Computed values

When solute Ta atoms in V2N in P-31m (Δμi ≤ 0 and vacancy E_f ≥ 0 as the only bounds on the rich limits, no limits from other compounds) is calculated with RPBE on r2SCAN geometries (remark: not checked against measurements; this route is in doubt), the equilibrium activation energy of diffusion as an interstitial, from its most stable site (V-rich) is 6.74 eV and the equilibrium activation energy of diffusion as an interstitial, from its most stable site (N-rich) is 8.01 eV.
We ran optB86b-vdW on r2SCAN geometries on solute Mo atoms in RuSi in Pm-3m (Δμi ≤ 0 and vacancy E_f ≥ 0 as the only bounds on the rich limits, no limits from other compounds) (remark: not checked against measurements; this route is in doubt) and found that its equilibrium activation energy of diffusion as an interstitial, from its most stable site (Ru-rich) is 8.38 eV and its equilibrium activation energy of diffusion as an interstitial, from its most stable site (Si-rich) is 8.98 eV.
When solute Li atoms in NbC in Fm-3m (Δμi ≤ 0 and vacancy E_f ≥ 0 as the only bounds on the rich limits, no limits from other compounds) is calculated with optB86b-vdW on r2SCAN geometries (remark: not checked against measurements; this route is in doubt), the equilibrium activation energy of diffusion as an interstitial, from its most stable site (Nb-rich) is 4.53 eV and the equilibrium activation energy of diffusion as an interstitial, from its most stable site (C-rich) is 4.65 eV.
When dissolved Mn in NbN in P-6m2 (rich limits set by the pure elements or spontaneous vacancies, ignoring other compounds) is calculated with RPBE on r2SCAN geometries (remark: not checked against measurements), the equilibrium activation energy of diffusion as an interstitial, from its most stable site (Nb-rich) is 7.19 eV and the equilibrium activation energy of diffusion as an interstitial, from its most stable site (N-rich) is 9.10 eV.
When dissolved Cu in NiSi2 in Fm-3m (rich limits set by the pure elements or spontaneous vacancies, ignoring other compounds) is calculated with optB86b-vdW on r2SCAN geometries (remark: not checked against measurements), the equilibrium activation energy of diffusion as an interstitial, from its most stable site (Ni-rich) is 4.19 eV and the equilibrium activation energy of diffusion as an interstitial, from its most stable site (Si-rich) is 3.70 eV.
When solute Li atoms in Nb in Im-3m is calculated with PBEsol on r2SCAN geometries (remark: the same calculation in r2SCAN missed its lab check; this route is in doubt), the equilibrium activation energy of diffusion as an interstitial, from its most stable site is 2.22 eV.
When dissolved Mg in ZrN in Fm-3m (rich limits set by the pure elements or spontaneous vacancies, ignoring other compounds) is calculated with r2SCAN (remark: not checked against measurements), the equilibrium activation energy of diffusion as an interstitial, from its most stable site (Zr-rich) is 9.61 eV and the equilibrium activation energy of diffusion as an interstitial, from its most stable site (N-rich) is 11.83 eV.
When solute In atoms in MoSi2 in I4/mmm (Δμi ≤ 0 and vacancy E_f ≥ 0 as the only bounds on the rich limits, no limits from other compounds) is calculated with r2SCAN (remark: not checked against measurements; may not be converged with the cell's size; a lower, disordered structure isn't counted; this route is in doubt), the equilibrium activation energy of diffusion as an interstitial, from its most stable site (Mo-rich) is 7.78 eV and the equilibrium activation energy of diffusion as an interstitial, from its most stable site (Si-rich) is 7.07 eV.
We ran PBEsol on r2SCAN geometries on dissolved Si in TaN in P-62m (rich limits set by the pure elements or spontaneous vacancies, ignoring other compounds) (remark: not checked against measurements; may not be converged with the cell's size; this route is in doubt) and found that its equilibrium activation energy of diffusion as an interstitial, from its most stable site (Ta-rich) is 6.95 eV and its equilibrium activation energy of diffusion as an interstitial, from its most stable site (N-rich) is 9.64 eV.
When solute Ir atoms in ZrC in Fm-3m (Δμi ≤ 0 and vacancy E_f ≥ 0 as the only bounds on the rich limits, no limits from other compounds) is calculated with r2SCAN (remark: not checked against measurements), the equilibrium activation energy of diffusion as an interstitial, from its most stable site (Zr-rich) is 4.91 eV and the equilibrium activation energy of diffusion as an interstitial, from its most stable site (C-rich) is 6.05 eV.
When solute Fe atoms in Ti2N in P4_2/mnm (Δμi ≤ 0 and vacancy E_f ≥ 0 as the only bounds on the rich limits, no limits from other compounds) is calculated with optB86b-vdW on r2SCAN geometries (remark: not checked against measurements), the equilibrium activation energy of diffusion as an interstitial, from its most stable site (Ti-rich) is 1.43 eV and the equilibrium activation energy of diffusion as an interstitial, from its most stable site (N-rich) is 3.36 eV.
We ran RPBE on r2SCAN geometries on solute Sn atoms in VN in P-6m2 (Δμi ≤ 0 and vacancy E_f ≥ 0 as the only bounds on the rich limits, no limits from other compounds) (remark: not checked against measurements) and found that its equilibrium activation energy of diffusion as an interstitial, from its most stable site (V-rich) is 10.48 eV and its equilibrium activation energy of diffusion as an interstitial, from its most stable site (N-rich) is 12.42 eV.
We ran r2SCAN on dissolved Mn in Hf in P63/mmc (remark: this method missed its lab check) and found that its equilibrium activation energy of diffusion as an interstitial, from its most stable site is 2.24 eV.